Simulation summary

Formula; Case; Theory; Remark; E_vac − E_CBM(bulk) averaged over both faces [eV]
freestanding HfO₂ membrane with (110) faces and 8 cation layers, derived from the monoclinic P21/c polymorph; biaxial strain ε = -1.5%, bare surfaces; one-shot HSE06 on r2SCAN+rVV10 orbitals and geometries; "not checked against measurements; the k-mesh can miss a band edge"; 1.12
freestanding ZrO₂ membrane with (100) faces and 6 cation layers, derived from the monoclinic P21/c polymorph; 2 HCl adsorbed on each surface per 28 Å² cell; HSE06 on r2SCAN+rVV10 geometries; "not checked against measurements; sensitive to the arrangement of H; the k-mesh can miss a band edge"; 4.18